Calculated properties

## 4H-SiC in P63mc, Cl on C's site next to interstitial F
hybrid DFT (HSE06) results
binding energy (positive = bound) for Cl_C^{3+} + F_i^{1-} -> (Cl_C–F_i)^{2+}: 2.12 eV
binding energy (positive = bound) for Cl_C^{2+} + F_i^{1-} -> (Cl_C–F_i)^{1+}: 1.69 eV
binding energy (positive = bound) for Cl_C^{1+} + F_i^{1-} -> (Cl_C–F_i)^{0}: 1.37 eV
binding energy (positive = bound) for Cl_C^{0} + F_i^{1-} -> (Cl_C–F_i)^{1-}: 0.91 eV

## HfZrO4 in Pc, Ga on Hf's site next to W on Hf's site, an ordered alloy
DFT (r2SCAN) results
remark: some electrons of Ga_Hf–W_Hf(-7) may be the host's own; Ga_Hf–W_Hf(-7) may not be converged; the host may rearrange around Ga_Hf–W_Hf(-7); some electrons of Ga_Hf(-3) may be the host's own; the host may rearrange around Ga_Hf(-3); some electrons of W_Hf(-4) may be the host's own; a level of Ga_Hf–W_Hf may be missing
binding energy (positive = bound) for Ga_Hf^{3-} + W_Hf^{4-} -> (Ga_Hf–W_Hf)^{7-}: -0.35 eV

## beta-Si3N4 in P63/m, O-B pair (O_N–B_Si)
PBE0 results
remark: the host may rearrange around O_N(-1)
binding energy (positive = bound) for B_Si^{1-} + O_N^{1-} -> (B_Si–O_N)^{2-}: -0.36 eV

## zinc-blende AlAs in F-43m, O on As's site next to O on As's site
hybrid DFT (HSE06) results
remark: the host may rearrange around O_As–O_As(-2)
binding energy (positive = bound) for O_As^{1-} + O_As^{1-} -> (O_As–O_As)^{2-}: 0.45 eV

## hexagonal La2O3 in P-3m1, N-Al pair (N_O–Al_La)
DFT (r2SCAN) results
remark: the host may rearrange around N_O(+2)
binding energy (positive = bound) for Al_La^{0} + N_O^{2+} -> (Al_La–N_O)^{2+}: 0.98 eV

## alpha-quartz SiO2 in P3221, Li-B pair (Li_i–B_Si)
PBE0 results
binding energy (positive = bound) for B_Si^{0} + Li_i^{1+} -> (B_Si–Li_i)^{1+}: 0.25 eV
binding energy (positive = bound) for B_Si^{1-} + Li_i^{1+} -> (B_Si–Li_i)^{0}: 1.46 eV

## alpha-Al2O3, N-Hf pair (N_O–Hf_Al)
PBE0 results
binding energy (positive = bound) for Hf_Al^{1+} + N_O^{1+} -> (Hf_Al–N_O)^{2+}: -0.09 eV
binding energy (positive = bound) for Hf_Al^{1+} + N_O^{0} -> (Hf_Al–N_O)^{1+}: 0.11 eV
binding energy (positive = bound) for Hf_Al^{1+} + N_O^{1-} -> (Hf_Al–N_O)^{0}: 0.91 eV
binding energy (positive = bound) for Hf_Al^{0} + N_O^{1-} -> (Hf_Al–N_O)^{1-}: 0.21 eV
binding energy (positive = bound) for Hf_Al^{1-} + N_O^{1-} -> (Hf_Al–N_O)^{2-}: -0.13 eV

## monoclinic HfO2 in P21/c, Cu-Sn pair (Cu_i–Sn_Hf)
hybrid DFT (HSE06) results
binding energy (positive = bound) for Fermi level at the host's own trapped hole's level: 0.08 eV
binding energy (positive = bound) for EF at midgap: 0.09 eV
binding energy (positive = bound) for neutral pair from neutral constituents: 0.83 eV

## rhombohedral LaAlO3, vacancy-N pair (V_O–N_O)
DFT (r2SCAN) results
remark: N_O–v_O(+6) may not be converged
binding energy (positive = bound) for N_O^{4+} + V_O^{2+} -> (N_O–V_O)^{6+}: -0.93 eV

## zinc-blende GaAs, Si-In pair (Si_As–In_Ga)
DFT (r2SCAN) results
binding energy (positive = bound) for In_Ga^{0} + Si_As^{1-} -> (In_Ga–Si_As)^{1-}: -0.09 eV

## diamond-cubic Ge in Fd-3m, O-S pair (O_i–S_Ge)
DFT (r2SCAN) results
binding energy (positive = bound) for S_Ge^{2+} + O_i^{0} -> (S_Ge–O_i)^{2+}: 0.41 eV
binding energy (positive = bound) for S_Ge^{1+} + O_i^{0} -> (S_Ge–O_i)^{1+}: 0.40 eV
binding energy (positive = bound) for S_Ge^{0} + O_i^{0} -> (S_Ge–O_i)^{0}: 0.39 eV

## h-BN, H-C pair (H_i–C_N)
DFT (r2SCAN) results
remark: C_N–H_i(-2) is lower with its parts further apart
binding energy (positive = bound) for C_N^{1-} + H_i^{1-} -> (C_N–H_i)^{2-}: -0.73 eV

## baddeleyite (ZrO2), Sc-La pair (Sc_Zr–La_Zr)
DFT (r2SCAN) results
remark: the host may rearrange around La_Zr–Sc_Zr(+1); a lower state of La_Zr–Sc_Zr(+1) may be missing; the host may rearrange around La_Zr(+1)
binding energy (positive = bound) for La_Zr^{1+} + Sc_Zr^{0} -> (La_Zr–Sc_Zr)^{1+}: 1.17 eV

## β-Ga2O3 in C2/m, Zn-Al pair (Zn_Ga–Al_Ga)
DFT (r2SCAN) results
binding energy (positive = bound) for Al_Ga^{0} + Zn_Ga^{1+} -> (Al_Ga–Zn_Ga)^{1+}: 0.04 eV
binding energy (positive = bound) for Al_Ga^{0} + Zn_Ga^{0} -> (Al_Ga–Zn_Ga)^{0}: 0.03 eV
binding energy (positive = bound) for Al_Ga^{0} + Zn_Ga^{1-} -> (Al_Ga–Zn_Ga)^{1-}: 0.03 eV

## CaF2 in Fm-3m, La on Ca's site next to La on Ca's site
hybrid DFT (HSE06) results
binding energy (positive = bound) for Fermi level at the host's own trapped hole's level: -0.56 eV
binding energy (positive = bound) for EF at midgap: -0.56 eV
binding energy (positive = bound) for neutral pair from neutral constituents: 1.02 eV

## wurtzite AlN, H-Ge pair (H_i–Ge_Al)
DFT (r2SCAN) results
binding energy (positive = bound) for Ge_Al^{1+} + H_i^{1+} -> (Ge_Al–H_i)^{2+}: -0.51 eV
binding energy (positive = bound) for Ge_Al^{1+} + H_i^{1-} -> (Ge_Al–H_i)^{0}: 0.58 eV
binding energy (positive = bound) for Ge_Al^{1-} + H_i^{1-} -> (Ge_Al–H_i)^{2-}: -0.11 eV

## wurtzite GaN in P63mc, Ge on Ga's site next to Sc on Ga's site
DFT (r2SCAN) results
binding energy (positive = bound) for Ge_Ga^{1+} + Sc_Ga^{0} -> (Ge_Ga–Sc_Ga)^{1+}: 0.03 eV

## bixbyite In2O3 in Ia-3, vacancy-Mg pair (V_In–Mg_In)
hybrid DFT (HSE06) results
remark: Mg_In–v_In(-4) may not be converged
binding energy (positive = bound) for EF at the CBM: -1.04 eV

## HfSiO4 in I41/amd, Ti-P pair (Ti_Hf–P_Si)
hybrid DFT (HSE06) results
remark: P_Si–Ti_Hf(-5) may not be converged; some electrons of P_Si(-5) may be the host's own; P_Si(-5) may not be converged
binding energy (positive = bound) for EF at the CBM: -1.49 eV

## zinc-blende Si0.5Ge0.5, vacancy-P pair (V_Si–P_Si), an ordered alloy
DFT (r2SCAN) results
remark: P_Si–v_Si(+1) can rearrange into a lower defect; P_Si–v_Si can rearrange into a lower defect; P_Si(+1) can rearrange into a lower defect
binding energy (positive = bound) for P_Si^{1+} + V_Si^{0} -> (P_Si–V_Si)^{1+}: 0.20 eV

## ZrSiO4 in I41/amd, H-H pair (H_i–H_i)
PBE0 results
binding energy (positive = bound) for H_i^{1+} + H_i^{1+} -> (H_i–H_i)^{2+}: -0.22 eV
binding energy (positive = bound) for H_i^{1-} + H_i^{1+} -> (H_i–H_i)^{0}: 1.53 eV
binding energy (positive = bound) for H_i^{1-} + H_i^{1-} -> (H_i–H_i)^{2-}: -0.22 eV

## zinc-blende InP, P-O pair (P_In–O_P)
hybrid DFT (HSE06) results
binding energy (positive = bound) for O_P^{1+} + P_In^{2+} -> (O_P–P_In)^{3+}: 0.39 eV
binding energy (positive = bound) for O_P^{1+} + P_In^{0} -> (O_P–P_In)^{1+}: 2.04 eV

## C in Fd-3m, Be on C's site next to interstitial C
DFT (r2SCAN) results
remark: Be_C–C_i(+2) has rearranged away from the named sites
binding energy (positive = bound) for Be_C^{1+} + C_i^{1+} -> (Be_C–C_i)^{2+}: 9.87 eV